formula, case, method, remark, net Bader charge of the titanium atom under attack [e], net atomic charge of the leaving O from Bader analysis [e]
glassy TiO₂, "reaction Ti-O + H2 → Ti-H + H-O of one molecule with one Ti-O bond, before the molecule arrives at one representative 1.92 Å Ti–O bond, attacked Ti coordinated by 6 O, leaving O by 3 Ti at 102° and 160° to that bond", r²SCAN+rVV10, a learned potential made the glass, 2.32, -1.20
glassy TiSi₂O₆, "reaction Ti-O + H2O → Ti-OH + H-O of one molecule with one Ti-O bond, at one 1.8 Å bond picked as typical, with the attacked Ti bonded to 5 O, and the leaving O to 1 Si and 1 Ti at an angle of 123° to the bond, before the molecule comes", r²SCAN+rVV10, a learned potential made the glass, 2.31, -1.35